Calculated properties

Ce2Ru2Al (space group Cmce); HSEsol; density of states within about 0.2 eV of the Fermi level: 0.620 states/eV per atom
rhombohedral V5Co8 (space group R-3m, #166); PET-OMat-S (machine-learned potential); bulk modulus: 195 GPa
rhombohedral HfZrIr3W (space group R3m, #160); MACE-MPA-0 (machine-learned potential); formation energy: -0.66 eV per atom
Ti2W2C3 (space group C2/m), (010) surface, 7.6 Å film; DFT (r2SCAN); work function: 3.65 eV
tetragonal ScZrS (space group P4/nmm, #129); MACE-MPA-0 (machine-learned potential); elastic constant C44: 40.24 GPa; Poisson's ratio (Hill average): 0.304; longitudinal speed of sound in a polycrystal: 5.451 km/s; transverse speed of sound in a polycrystal: 2.893 km/s; elastic Debye temperature: 353.4 K
monoclinic In3Ga3P2Sb4 (space group Cm, #8), substitutional Al on the In site (site 3 of 3), 1 out of 9; BEEF-vdW; density of states within about 0.4 eV of the Fermi level: 0.108 states/eV per atom
tetragonal Ti2Pt2Pd (space group P4/mbm, #127), (100) face, 7.3-Å-thick slab; DFT (LDA); work function: 4.38 eV
Sc4Pt2AgZn (space group R-3m); SevenNet-0 (machine-learned potential); elastic constant C44: 20.63 GPa; Poisson's ratio (Hill average): 0.407; longitudinal speed of sound in a polycrystal: 3.969 km/s; transverse speed of sound in a polycrystal: 1.569 km/s; elastic Debye temperature: 199.2 K
orthorhombic Ca3In3Sn2 (space group Cmcm, #63), (110) face, 8.7-Å-thick slab; DFT (PBEsol); work function: 3.91 eV
Hf3RhS6 (space group R-3); r²SCAN+SOC; density of states within about 0.2 eV of the Fermi level: 0.481 states/eV per atom
Sc4TiN4 (space group I4/m), (100) surface, 3.5 Å film; DFT (r2SCAN); surface energy: 1.83 J/m²
TiCo3 (space group P63/mmc), (0001) surface, 10.3 Å film; DFT (PBEsol); magnetic moment: 0.70 μB per atom
cubic ZrNi4Cu (space group F-43m, #216); HSE12; density of states within about 0.4 eV of the Fermi level: 0.353 states/eV per atom
tetragonal Nb3Ru4Cu (space group I4/mmm, #139), (100) face, 4.4-Å-thick slab; hybrid DFT (HSE06) (remark: doubtful: it includes the strain energy of another functional's geometry); surface energy: 2.50 J/m²
triclinic Ba4BO7 (space group P1, #1), far configuration; r²SCAN+D4; net spin moment of the cell: 2 μB; largest spin moment on one atom: 0.084 μB
monoclinic La6SbBi5 (space group C2/m, #12); DFT (r2SCAN); lattice constant a: 8.139 Å; lattice constant b: 14.10 Å; lattice constant c: 8.138 Å; density: 7.546 g/cm³; mean distance to the nearest neighbour: 3.308 Å; β of the conventional cell: 109.5 °
Zn5Cd3Hg2Se2Te8 (space group Pm); DFT (LDA) (remark: doubtful: it includes the strain energy of another functional's geometry); formation energy: -0.34 eV per atom
rhombohedral Mg2Cd3S3Se2 (space group R3m, #160); r²SCAN+D4; volume: 25.4 Å³ per atom
hexagonal BaNi4Ga6 (space group P-6m2, #187), neutral Ba on the Ga site (11-fold site), 33-atom supercell, elemental reference states; DFT (r2SCAN); formation energy: 2.80 eV
tetragonal NaAgGa2Te4 (space group I-4, #82); r²SCAN0; calculated band gap: 2.54 eV
orthorhombic In2Al2PSbAs2 (space group Cmm2, #35); hybrid DFT (HSE06); calculated band gap: 1.09 eV
WRh3 (space group P63/mmc), V substituting for W, 1 in 6; DFT (LDA) (remark: doubtful: it includes the strain energy of another functional's geometry); substitution energy: -0.48 eV
MgSc5Ir4 (space group P4/mmm); DFT (r2SCAN); lattice constant a: 3.155 Å; lattice constant c: 18.44 Å; density: 9.208 g/cm³; mean distance to the nearest neighbour: 2.795 Å; shortest distance between two atoms: 2.739 Å
ilmenite-type ZnGeO3 (space group R-3), Pt substituting for Ge, 1 in 8; evGW0@r²SCAN; calculated widest gap near the Fermi level: 4.045 eV; calculated gap between filled and empty levels: 4.045 eV